amorphous 3:1:1 indium-gallium-zinc oxide, O atom (bonded to 1 In, 1 Ga and 1 Zn; 2.92 Å from the defect) at an O vacancy holding one H (charge +1; as H on metal; the missing O was bonded to 1 In and 3 Zn; nearest metals Zn at 2.0 Å, Zn at 2.1 Å, Zn at 2.4 Å, In at 2.5 Å and In at 3.0 Å) by r2SCAN meta-GGA (remark: not checked against measurements; a learned potential made the glass; without the cell's charged background, about 0.2 eV higher per unit of positive charge; with the core hole its sign may differ) → O 1s binding energy shift without final-state effects, relative to the O average in the defect-free film -0.55 eV, change in the atom's initial-state O 1s binding energy on introducing the defect 0.24 eV
the gas-phase dissociative electron attachment e⁻ + AsHBr2 → AsHBr⁻ + Br by ωB97M-V//ωB97X-D3(BJ) (remark: not checked against measurements) → minimum energy thermochemically required for the reaction at 0 K 0.89 eV
bare Mo(110), MoOCl4 adsorbed on a full inhibitor layer of butylphosphonic acid (bound by BuPO3H2 → PC4H10O3* + ½ H2; 5.9 per nm²), less one molecule per cell,, 1.54 nm² cell by rev-vdW-DF2//r2SCAN+rVV10 (remark: not checked against measurements; the adsorbed precursor is ionized, so this holds only at about one per cell; the reference layer relaxed to a lower form) → adsorption energy for molecular (undissociated) adsorption, negative if favourable -2.18 eV
otherwise Cl-terminated Si(001)-(2×1), reaction SiF4(g) → SiF3* + F* (dissociative adsorption) at the two atoms of one dimer (bare Si and bare Si), 2.36 nm² cell by transition-state theory on HSE06-D3(BJ)//r2SCAN+rVV10 (remark: r2SCAN+rVV10 missed its lab check on barriers) → decadic logarithm of the rate of passage over the barrier (s⁻¹ per empty site) starting from gas at 1 Torr and 400 °C 0.4, decadic logarithm of the rate of passage over the barrier (s⁻¹ per empty site) starting from gas at 1 Torr and 600 °C 0.8, decadic logarithm of the rate of passage over the barrier (s⁻¹ per empty site) starting from gas at 1 Torr and 800 °C 1.1, decadic logarithm of the rate of passage over the barrier (s⁻¹ per empty site) starting from gas at 1 Torr and 1000 °C 1.3, log10(k/s⁻¹) from the adsorbed state at 400 °C 7.8, log10(k/s⁻¹) from the adsorbed state at 600 °C 8.6
protonolysis reaction SiBr4(g) + N2H4(g) → SiBr3NHNH2(g) + HBr(g) by PBE0-D3(BJ)//ωB97X-D3(BJ) → enthalpy change from reactants to products at 298 K 6.1 kJ/mol
amorphous SiO2 surface model (OH coverage = 4.1 nm⁻²), band of the symmetric N-C stretch of CH3 bonded to N (mixed with the rock of CH3 bonded to N; 2 modes per cell) at the reacting site before the step O-H* + O-Hf(C5H5)(NMe2)2* → (O)2Hf(C5H5)(NMe2)* + HNMe2 (earlier: HfCp(NMe2)3 binds at O-H and loses NMe2 as HNMe2), 1.5 nm² cell by DFT (PBEsol) (remark: not checked against measurements; one small patch, and a learned potential made the glass) → infrared band strength per cell for out-of-plane polarisation 33 km/mol
reaction Ru(cyclo[CH2CHCHCHCHCH])* → Ru* + cyclo[CH2CHCHCHCHCH]* on Ru(0001) precovered with 9.8 O per nm², 1.02 nm² cell by r2SCAN+rVV10//rev-vdW-DF2 (remark: the same calculation in rev-vdW-DF2 missed its lab check on clean surfaces' barriers; the layer rearranges into a higher form than its reference, and a lower one may exist; an adsorbed state may be short-lived; the barrier may be too high, as the path starts above the reactants' lowest state; DFT didn't follow the whole path) → activation barrier for the back reaction starting from separately adsorbed products 2.03 eV
Ge (Fd-3m), interstitial H at the perfect screw dislocation, Burgers vector 1/2⟨110⟩, line along ⟨110⟩, core structure: glide set, reconstructed with a double period, one defect per 16.1 Å of line by HSE06 on r2SCAN geometries (remark: the same calculation in r2SCAN missed its lab check in Si; an electronic state is unsure) → defect–dislocation binding energy at E_F = E_V + 0.17 eV, positive for attraction 0.75 eV, defect–dislocation binding energy at E_F = E_V + 0.42 eV, positive for attraction 0.93 eV
wurtzite GaN co-doped with Ca (8.33% of cation sites) and Ti (8.33% of cation sites), stress-free, one quasi-random Ga40Ca4Ti4N48 cell, single domain by r2SCAN+rVV10 (remark: not checked against measurements) → 33 component of the piezoelectric stress tensor e 1.14 C/m², 31 component of the piezoelectric stress tensor e -0.35 C/m², 15 component of the piezoelectric stress tensor e -0.30 C/m², e31,f -0.75 C/m²
an O vacancy with added H near the interface of SiO2 on Si(001) (model 2), 0.8 Å into the Si from interface 1 by HSE06 hybrid DFT (remark: one site in one model; the passivant doesn't stay bonded at the defect; this method missed its lab check) → isotropic 29Si hyperfine parameter at the most spin-polarized atom in charge state 0 -283.2 MHz
amorphous InGaZnO4 cooled from the melt at 3 K/ps, interstitial H (charge 0; as H on metal; nearest metals Zn at 1.8 Å, Ga at 2.7 Å, Zn at 2.8 Å, Ga at 3.1 Å and Ga at 3.2 Å) by LAK on r2SCAN geometries (remark: not checked against measurements; a learned potential made the glass; this form is never the stable one in HSE06) → second-moment width √M_2 of the full In, Ga and H ESR hyperfine envelope 20.9 mT, standard deviation of the complete electron paramagnetic resonance line shape from hyperfine coupling to all indium, gallium and hydrogen nuclei but the single largest contributor 3.1 mT, PR_spin (fraction of cell, ≈170 atoms) 0.025
(111)-cut slab of cubic HfO2 (P-43m) with 5 cationic layers and vacuum on both sides, with 2 H2O taken up on each face per 44 Å² cell by r2SCAN+rVV10 (remark: not checked against measurements; the film left that phase as it relaxed, and what it became depends on the search; sensitive to the arrangement of H) → cation sublattice layer spacing L1–L2 (L1 at the face with the higher vacuum level E_vac) 2.990 angstrom, cation sublattice layer spacing L2–L3 (L1 at the face with the higher vacuum level E_vac) 2.989 angstrom, cation sublattice layer spacing L3–L4 (L1 at the face with the higher vacuum level E_vac) 2.996 angstrom, cation sublattice layer spacing L4–L5 (L1 at the face with the higher vacuum level E_vac) 3.037 angstrom
hexagonal La2O3 (P-3m1), H interstitial paired with a H interstitial, charge -1, spin 1/2, about C2 symmetry, nucleus: O with 4 La at 2.30 to 2.43 Å and 2 H at 2.46 to 2.55 Å, 2.46 Å from the atom with the most spin, mean of 2 alike by r2SCAN on HSE06 geometries (remark: this charge is never the stable one; in a test radical the isotropic part was over 25% off the all-electron value) → ¹⁷O hyperfine coupling (A_xx + A_yy + A_zz)/3 -14.4 MHz, ¹⁷O anisotropic hfi parameter (A∥ − a)/2 -9.55 MHz
the gas-phase dissociative ionization e⁻ + NiCp(OH) → NiCp⁺ + OH + 2 e⁻ by ωB97M-V//ωB97X-D3(BJ) (remark: not checked against measurements) → minimum energy thermochemically required for the reaction at 0 K 10.87 eV
IrI3* dissociation to IrI2* + I* at the (111) surface of iridium by optB88-vdW//rev-vdW-DF2 (remark: the same calculation in rev-vdW-DF2 missed its lab check) → energy barrier for the surface reaction from the adsorbed initial state 0.28 eV
clean a-Al2O3 slab, surface Al atom (bonded to H and 3 O; level with the adsorbate-free surface's top heavy atom) beside reacted SiH4 (split into SiH3 (on O) and H (on Al)), coverage 0.90 per nm² by r2SCAN ΔSCF on r2SCAN+rVV10 geometries (remark: its lab check passed, but had no case like this; one small patch, and a learned potential made the glass; its calibration, in a metal, may not carry over; other products may be lower) → Al 2p3/2 XPS peak position on a binding-energy scale zeroed at the adsorbate-free surface's vacuum level and calibrated with one measured line 79.29 eV
the gas-phase dissociation POF3 → POF2 + F by PBE0-D3(BJ)//ωB97X-D3(BJ) (remark: not checked against measurements) → bond dissociation energy at 0 K 5.84 eV
free-standing Hf0.5Zr0.5O2 slab (parent phase: non-polar orthorhombic Pbcn, orientation: (111), cation layers: 2), indexed on a 4.9 × 5.7 × 5.2 Å cell, Hf and Zr in alternate planes, bare by PBEsol on r2SCAN+rVV10 geometries (remark: not checked against measurements; the film left that phase as it relaxed, and what it became depends on the search) → surface excess energy per unit area relative to the parent crystal, averaged over both sides 1.166 J m-2, relative energy with the bulk monoclinic (P21/c) phase set to zero 1026.1 meV per cation, absolute value of the vacuum-level discontinuity across the film 0.01 eV
substitutional fluorine impurity (F_O) in amorphous In-Ga-Zn-O of composition In:Ga:Zn = 1:4:1, at an O site originally bonded to Ga at 1.85 Å, Ga at 1.90 Å, Ga at 2.13 Å, Zn at 2.20 Å by r2SCAN meta-GGA (remark: a learned potential made the glass; not checked against measurements; one site in one model; in a larger cell the conduction band may take its electrons) → (-1/+1) charge transition level below the CBM -0.88 eV
MgO, Sb dopant on a Mg site, charge +3, no free-carrier scattering, 1e20 defects/cm³ by PBEsol (partly with r2SCAN force constants) + T-matrix and Boltzmann transport (remark: the same calculation in r2SCAN missed its lab check on dopants that give free carriers; the defect's scattering is probably a little low) → average defect scattering rate of 2 THz phonons from the force-constant difference alone 0.72 ns⁻¹, average defect scattering rate of 3 THz phonons from the force-constant difference alone 3.0 ns⁻¹, average defect scattering rate of 4 THz phonons from the force-constant difference alone 6.9 ns⁻¹, average defect scattering rate of 6 THz phonons from the force-constant difference alone 61 ns⁻¹, average defect scattering rate of 8 THz phonons from the force-constant difference alone 140 ns⁻¹, average defect scattering rate of 12 THz phonons from the force-constant difference alone 240 ns⁻¹
adsorbed iridium cluster of 6 atoms on single-layer MoSe2, lowest heaped or upright form by r2SCAN+rVV10 → closest Ir···Ir contact within the cluster 2.35 angstrom, d_min to surface Se 2.33 angstrom, overall charge state of the cluster from Bader charge analysis 0.03 e, cluster-projected net spin moment, Hirshfeld scheme 3.8 μB, cluster adhesion energy referenced to the unrelaxed gas-phase cluster in its supported shape (positive means bound) 4.69 eV
rutile SnO2 (P4_2/mnm), H interstitial, charge +1 by r2SCAN meta-GGA (remark: such values missed their lab check) → initial-state O 1s core-level shift ΔE_B with respect to the perfect crystal for the atom at 1.0 Å from the defect centre 2.15 eV, initial-state O 1s core-level shift ΔE_B with respect to the perfect crystal for the atom at 2.1 Å from the defect centre 0.51 eV, initial-state O 1s BE shift vs. the perfect crystal (avg. of 2 atoms, 2.3 Å from defect center) 0.41 eV, initial-state O 1s BE shift vs. the perfect crystal (avg. of 2 atoms, 2.5 Å from defect center) 0.38 eV, initial-state O 1s core-level shift ΔE_B with respect to the perfect crystal for the atom at 3.0 Å from the defect centre 0.59 eV, initial-state O 1s BE shift vs. the perfect crystal (avg. of 2 atoms, 3.4 Å from defect center) 0.34 eV
NbN (P-6m2), W solute, rich limits set by the pure elements or spontaneous vacancies, ignoring other compounds by r2SCAN meta-GGA (remark: this method missed its lab check) → equilibrium E_a for Nb-vacancy-assisted diffusion from the ground-state site, Nb-rich 6.84 eV, equilibrium E_a for Nb-vacancy-assisted diffusion from the ground-state site, N-rich 4.19 eV
gaseous SiH2(NHtBu)2, name: bis(tert-butylamino)silane (BTBAS) by ωB97M-V//ωB97X-D3(BJ) → N 2p character of the vertically ionized orbital 76 %, C 2p character of the vertically ionized orbital 12 %, H 1s character of the vertically ionized orbital 6 %, √⟨r²⟩ of the orbital emptied upon vertical ionization 2.1 angstrom
isolated neutral He–W atom pair, lowest electronic state found, relative to the separate atoms by scalar-relativistic PBE0 (remark: not checked against measurements) → V(r = 0.1 Å) 9149.6 eV, V(r = 0.125 Å) 6258.1 eV, V(r = 0.15 Å) 4476.4 eV, V(r = 0.2 Å) 2482.8 eV, V(r = 0.25 Å) 1504.6 eV, V(r = 0.3 Å) 981.2 eV
the reaction CH3CNHC* → CH3CNC* + H* on Rh(111) by RPBE//rev-vdW-DF2 (remark: not checked against measurements) → ΔE_rxn (species adsorbed separately) 0.12 eV
gaseous AlCl3(OH2), name: aquatrichloroaluminium by ωB97M-V//ωB97X-D3(BJ) → Cl 3p weight in the excess-electron MO of the fragmented anion 66 %, O 2p weight in the excess-electron MO of the fragmented anion 33 %, root-mean-square radius of the orbital occupied by the excess electron in the dissociated anion 2.2 angstrom
EI fragmentation pathway AgBr + e⁻ → Ag⁺ + Br + 2e⁻ (gas phase) by ωB97M-V//ωB97X-D3(BJ) (remark: not checked against measurements; includes a large, rough spin-orbit shift) → minimum energy thermochemically required for the reaction at 0 K 10.13 eV
amorphous 1:2:1 indium-gallium-zinc oxide, In atom (bonded to 5 O and 1 H; to 5 O without the defect; 1.90 Å from the defect) at an O vacancy holding one H (charge +1; as H on metal; the missing O was bonded to 1 In and 2 Ga; nearest metals Ga at 1.9 Å, In at 2.0 Å, Ga at 2.9 Å, In at 3.1 Å and Zn at 3.3 Å) by HSE06 on r2SCAN geometries (remark: such values missed their lab check, which had only other elements; a learned potential made the glass; includes a lasting rearrangement of the glass) → quadrupole coupling constant C_Q of ¹¹⁵In 312 MHz